First-principles data

Task: estimate the GFN1-xTB (tight binding) result for hexagonal-diamond Ge (+1.5% uniaxial strain along [1-100]).
Answer: strain energy per atom 1.504 meV per atom and applied uniaxial stress (σ > 0 for tension) 1.346 GPa